First-principles data

Ir on Pd's site in free-standing monolayer PdS2 (pentagonal) by r2SCAN+rVV10 with spin–orbit coupling (remark: such values missed their lab check) => charge-state transition level (1+/0) referenced to the VBM -0.32 eV, charge-state transition level (1+/0) under the CBM 1.74 eV, vacuum-referenced (+1/0) charge transition level -6.07 eV, charge-state transition level (0/1-) referenced to the VBM 1.17 eV, charge-state transition level (0/1-) under the CBM 0.24 eV, vacuum-referenced (0/-1) charge transition level -4.57 eV
bare Ru(0001) surface, reaction SiH2Cl* → SiH2* + Cl* (further dissociation; following SiH2Cl2 → SiH2Cl* + Cl*; the grafted Si is bonded to three Ru of the surface), 1.01 nm² slab cell by transition-state theory on r2SCAN+rVV10 (remark: not checked against measurements; a ligand had already left the adsorbed group, unlike in the equation; the starting fragment isn't quite the equation's) => log10 of the rate coefficient for crossing the barrier, in s⁻¹, at 100 °C 7.4, log10 of the rate coefficient for crossing the barrier, in s⁻¹, at 200 °C 8.0, log10 of the rate coefficient for crossing the barrier, in s⁻¹, at 300 °C 8.4, log10 of the rate coefficient for crossing the barrier, in s⁻¹, at 400 °C 8.7